## HfNi<sub>2</sub>Cu (No. 59)
DFT-r2SCAN results
interband ε2 (0.5 eV): 32
interband ε2 (0.75 eV): 35
interband ε2 (1 eV): 31
interband ε2 (1.25 eV): 32
interband ε2 (1.5 eV): 24
interband ε2 (2 eV): 22